Computed values

yttrium and molybdenum co-doped HfO2, monoclinic P21/c polymorph, 6.25% and 3.12% of cation sites respectively, zero stress, one Hf29Y2MoO64 special quasirandom structure (SQS) by HSE06 on r²SCAN+rVV10 geometries (remark: not checked against measurements) => highest occupied level relative to that of the polar Pca2_1 phase, aligned at the anions 0.03 eV, conduction-band-minimum shift from the polar Pca21 phase's value, anion-aligned -0.06 eV
antipolar o-HfO2 (Pbca) with 18.8% Tb cation substitution compensated by 4.69% vacancies on the O sublattice, zero stress, one Hf26Tb6O61 special quasirandom structure (SQS) by HSE06 on r²SCAN+rVV10 geometries (remark: not checked against measurements; the polar phase is strongly distorted; a more distorted form of the stress-free antipolar phase is lower; 4f levels left out) => highest occupied level relative to that of the polar Pca2_1 phase, aligned at the anions -0.15 eV, conduction-band-minimum shift from the polar Pca21 phase's value, anion-aligned -0.30 eV